DFT results

- Li3B4O6N in Cc: r²SCAN mass density 3.03 g/cc, energy above the lowest-energy combination of other phases 114 meV/atom, E$_{coh}$ 5.95 eV/atom
- Al2 As1 Au5 Sr1 in #160: r²SCAN magnetic moment 0.0 Bohr magnetons per atom
- MgScN in P4/nmm: r²SCAN magnetic moment 0.0 Bohr magnetons per atom
- MnFe8 in I4/mmm, (110) surface: r²SCAN surface energy σ 2.3 J m-2
- BaGa4C5 in P-42m: r2SCAN+rVV10 formation energy 0.7 eV/atom
- Ti4Fe2Pd3Sn4 in P42/nmc, (100) surface: r²SCAN surface energy σ 1.6 J m-2
- Cd2 O3 Sr1 in #71: r²SCAN mass density 6.99 g/cc, energy above the lowest-energy combination of other phases 12 meV/atom, E$_{coh}$ 3.90 eV/atom
- ScGaN2 in P3m1: HSE calculated band gap E$_{g}$ 3.7 eV
- Bi4 Mg1 Ni2 in #63: r2SCAN+rVV10 mass density 9.69 g/cc, energy above the lowest-energy combination of other phases -26 meV/atom, E$_{coh}$ 3.23 eV/atom, total DOS at the Fermi energy 0.41 per eV per atom
- S5 Sn1 V1 Y1 in #12: r2SCAN+rVV10 mass density 4.29 g/cc, energy above the lowest-energy combination of other phases 88 meV/atom, E$_{coh}$ 4.77 eV/atom, total DOS at the Fermi energy 0.06 per eV per atom
- Co1 Hf1 V2 in #8: r²SCAN mass density 9.71 g/cc, energy above the lowest-energy combination of other phases 137 meV/atom, E$_{coh}$ 5.18 eV/atom, total DOS at the Fermi energy 0.94 per eV per atom
- Al1 O5 W1 in #25: r2SCAN+rVV10 formation energy -2.4 eV/atom
- BaNi2Cu2Au2ZnSn2 in Immm: r²SCAN mass density 9.42 g/cc, energy above the lowest-energy combination of other phases 52 meV/atom, E$_{coh}$ 3.73 eV/atom, total DOS at the Fermi energy 0.46 per eV per atom
- Fe2 Na4 O12 Os1 Ru1 in #2: r2SCAN+U magnetic moment 0.4 Bohr magnetons per atom
- Ba1 Ga3 La5 in #1: r²SCAN (remark: the magnetic order is undecided) maximum magnetic moment on an individual atom 0.17 μB, μ_0M_s 0.05 T, magnitude of the spin polarization at the Fermi level 7 %
- Fe1 O4 Os1 in #109: r2SCAN+U mass density 8.06 g/cc, energy above the lowest-energy combination of other phases 6 meV/atom